When TiS3 (space group P21/m) is calculated with an independent-particle absorption spectrum (r2SCAN+D4, shifted to HSE06's gap) (remark: 0.57 eV above the gap), the photon energy at which the absorption coefficient reaches 1 μm⁻¹ is 1.64 eV.

We ran the Bethe-Salpeter equation (on r2SCAN's bands) on BeOHF (space group Pmn2_1) (gap: G0W0) and found that its lowest singlet exciton binding energy from the Bethe–Salpeter equation is 1.237 eV, its energy separation from S1 to the first bright excitonic state is 0.000 meV, its energy of the first non-dark singlet exciton relative to the lowest singlet is 0.000 meV, its total oscillator strength density of the lowest-lying bright exciton is 2.18 per nm³, its oscillator strength f of the lowest-energy bright exciton, maximized over light polarization is 6.5 per nm³ and its E(S1) − E(T1) is 131.0 meV.

When MgHo2Si2 (space group P4/mbm) is calculated with r²SCAN (remark: 4f levels left out), the calculated band-gap energy is 0.00 eV.

When perovskite MgKH3 is calculated with rev-vdW-DF2, the total magnetic moment per atom is 0.00 Bohr magnetons per atom.